We ran r2SCAN-L on Ta6FeSb2 (space group P-62m) and found that its calculated energy band gap is 0.00 eV.
We ran SevenNet-l3i5 (machine-learned potential) on trigonal In2TiZr3C2 (space group P3m1, no. 156) and found that its average volume per atom is 17.9 Å^3/atom.
When TaNbN2 (space group Imm2) (-2% biaxial strain in the (001) plane) is calculated with HSE06@PBE, the calculated lowest direct band-gap energy E_dir is 1.298 eV.
We ran r²SCAN on HfMo2TiO8 (space group P2/m) and found that its average volume per atom is 11.5 Å^3/atom.
We ran GGA-PBEsol on tetragonal AlZr4Mg3 (space group P4/mmm, no. 123) (remark: without LO-TO splitting) and found that its highest-frequency Γ mode without LO–TO splitting is 274 cm^-1.
We ran vdW-DF-cx on Pt5NiZn4 (space group P4/mmm) and found that its density of states N(E) averaged over approximately E_F ± 0.2 eV is 0.544 states/eV per atom, its spin polarization ratio near the Fermi energy is -37.99 % and its largest local magnetic moment (spin contribution) is 0.608 Bohr magnetons.
We ran MACE-MPA-0 (machine-learned potential) on triclinic CoCuBr2I2 (space group P1, no. 1) and found that its θ_D from elastic constants is 98.97 K.
We ran r²SCAN on tetragonal Co4VHf3 (space group P4/mmm, no. 123) (+1% biaxial strain in the (001) plane) and found that its average volume per atom is 15.1 Å^3/atom.
We ran BEEF-vdW on M'-type TaLuO4 (+1% biaxial strain in the (100) plane) and found that its harmonic mean of the directional hole effective masses is 2.255 m_e.
We ran GGA-PBEsol on pre-perovskite TiPbO3 (space group I4/m, no. 87) and found that its calculated lowest direct band-gap energy E_dir is 2.117 eV.
We ran rev-vdW-DF2 on dimorphite (As4S3) (space group Pnma, no. 62) and found that its effective mass of electrons is 0.81 m_e.
We ran GGA-PBEsol on Ti4TaAl5 (space group P4/mmm) (+0.8% biaxial strain in the (001) plane) and found that its density of states N(E) averaged over approximately E_F ± 0.2 eV is 0.813 states/eV per atom, its strain energy E_s is 1.052 meV/atom and its avg. in-plane stress (+ = tension) is 1.599 GPa.